Simulation summary

Calculations on O vacancy in the vicinity of the a-InGa3Zn2O8/a-Al2O3 interface (0.8 Å into the amorphous InGa3Zn2O8 from interface 2) with HISS (remark: one site in one model; one charge is only metastable; the glass itself may hold the carrier; a lower structure may be missing; the same calculation in HSE06 missed its lab check) yield a thermodynamic transition level ε(+2/0) relative to the valence band maximum of amorphous InGa3Zn2O8 of 4.48 eV. With HISS, we obtain for oxygen vacancy with incorporated sulfur near the interface between amorphous HfO2 and the amorphous InGa3Zn2O8 beneath it (0.2 Å into the amorphous HfO2 from interface 1) (remark: one site in one model; the glass itself may hold the carrier; includes a wider rearrangement of the stack; the same calculation in HSE06 missed its lab check) a thermodynamic transition level ε(+4/0) relative to the valence band maximum of amorphous InGa3Zn2O8 of 3.26 eV.